When Co3NiMn4 [Im-3m] is calculated with PET-OMat-S (machine-learned potential), the volume is 11.9 Å³ per atom. When Li2Na2S3Se5V4 [Cm, #8] is calculated with r2SCAN+D3(BJ) (remark: doubtful: it includes the strain energy of another functional's geometry), the formation energy is -1.16 eV per atom. We ran rVV10 on neutral Vac_Nb (4-fold site) in Nb2S7TeW2 [P1, #1] (24 atoms per supercell, pure elements as reference) and found that its formation energy is 3.91 eV. We ran r2SCAN on InMgPd2 [P4/mmm, #123] and found that its density is 8.783 g/cm³, its mean distance to the nearest neighbour is 2.786 Å, its mean distance from Pd to its 12 nearest neighbours is 2.918 Å and its mean distance from Mg to its 12 nearest neighbours is 2.918 Å. We ran HSE06 on neutral Ca_i in Ag2CaS4Sn [I-42m, #121] (32 atoms per supercell, pure elements as reference) (remark: doubtful: it includes the strain energy of another functional's geometry) and found that its formation energy is -1.75 eV. We ran PET-OMat-S (machine-learned potential) on a (001)-oriented RhRu5 surface [C2/m, #12] (film 8.5 angstroms in thickness) and found that its surface energy is 2.34 J/m². When the (100) surface of LiNbWO6 [P-421m] (4.7 Å film) is calculated with r2SCAN+rVV10, the calculated smallest direct gap is 4.091 eV. We ran r2SCAN on Ge_P in Cu3PS4 (copper thiophosphate) [I-42m, #121] (1/4 substitution) and found that its substitution energy is -0.32 eV. We ran PBEsol on neutral Vac_P (site 3 of 4) in AlGa2NP2 [Cm, #8] (36 atoms per supercell, pure elements as reference) and found that its formation energy is 1.01 eV. We ran rVV10 on CuNb2Se6 [C2/m, #12] and found that its formation energy is -0.55 eV per atom. When neutral Vac_Al in AlFeSi [I4mm, #107] (27 atoms per supercell, pure elements as reference) is calculated with PET-OMat-S (machine-learned potential), the formation energy is 0.75 eV. We ran HSE06+D3 on HfPt2S2Se4 [C2/m, #12] and found that its lattice constant a is 13.81 Å, its lattice constant b is 3.660 Å, its lattice constant c is 8.193 Å, its density is 7.911 g/cm³, its mean distance to the nearest neighbour is 2.470 Å and its β of the conventional cell is 105.9 °. When Sc substituting for Lu in LuPt2Si2 [P4/nmm] (1 in 8) is calculated with r2SCAN, the lattice constant a is 4.091 Å, the lattice constant c is 9.971 Å, the mean distance from the doped site to its 16 nearest neighbours is 3.166 Å and the change in volume per atom is -0.358 %. When a neutral Zr vacancy in Zr3N [R-3c] (32-atom cell) is calculated with r2SCAN, the density of states within about 0.4 eV of the Fermi level is 0.777 states/eV per atom. We ran r2SCAN on neutral Vac_Nb (site 1 of 2) in AlIrMo4Nb2 [Pm, #6] (cell size N_atoms = 32) and found that its mean outward shift of the defect site's first shell of neighbours is -0.039 Å and its largest shift of a host atom is 0.155 Å. We ran LDA on AgAuCu2F12 [C2, #5] and found that its largest spin moment on one atom is 0.001 μB. When O_S (3-fold site) in K2S4SrZn2 [C2/m, #12] (1/24 substitution) is calculated with r2SCAN, the substitution energy is -0.42 eV. We ran optB88-vdW on Pb_Sb in Sb2Ti6V [P-62m, #189] (1/6 substitution) (remark: doubtful: it includes the strain energy of another functional's geometry) and found that its substitution energy is 1.24 eV. When neutral Vac_Sb in BaIn2Sb [P4mm, #99] (32 atoms per supercell, pure elements as reference) is calculated with r2SCAN, the formation energy is 1.90 eV. We ran HSE06 on CsMg2P2Rb [P4mm, #99] and found that its mean electron effective mass is 0.21 electron masses. When AlInS2Se [Cmc2_1, #36] is calculated with SCAN+rVV10 (remark: doubtful: it includes the strain energy of another functional's geometry), the formation energy is -0.96 eV per atom. When a (110)-oriented In2PdZr surface [P4/mmm, #123] (film 4.5 angstroms in thickness) is calculated with HISS, the density of states within about 0.2 eV of the Fermi level is 0.728 states/eV per atom. When a (10-11)-oriented Ag2BaGa2Mg2 surface [R-3m, #166] (film 11.6 angstroms in thickness) is calculated with r2SCAN, the work function is 3.44 eV. When a (10-10)-oriented OZr3 surface [R-3c, #167] (film 8.1 angstroms in thickness) is calculated with HSE06, the work function is 3.10 eV. When BaPdSi [P2_13, #198] is calculated with PBEsol, the volume is 24.5 Å³ per atom. When Au_Ti in Pd2Ti [I4/mmm, #139] (dopant: Au, 11.1%) is calculated with r2SCAN, the density of states within about 0.4 eV of the Fermi level is 0.557 states/eV per atom. When NbPd4 [I4/m, #87] is calculated with r2SCAN+rVV10, the volume is 15.1 Å³ per atom. When O_F (site 3 of 5) in F10HPPb2 [P-1, #2] (dopant: O, 5%) is calculated with evGW@r2SCAN (remark: doubtful), the calculated widest gap near the Fermi level is 5.929 eV. When O9Si2SnZn3 [C2, #5] is calculated with HSE06, the energy of mixing from ZnSiO3 and ZnSnO3 in the Amm2 structure is -8.710 meV/atom. When Au5Pd6Zn [Immm, #71] is calculated with PET-OMAD-S (machine-learned potential), the formation energy is -0.18 eV per atom. When neutral Vac_In (site 1 of 2) in GaIn2N3 [R3, #146] (24 atoms per supercell, pure elements as reference) is calculated with vdW-DF-cx (remark: doubtful: it includes the strain energy of another functional's geometry), the formation energy is 6.05 eV. We ran PBEsol on the (101) surface of Nb2Co2In [P4/mbm] (5.6 Å film) and found that its surface energy is 2.25 J/m².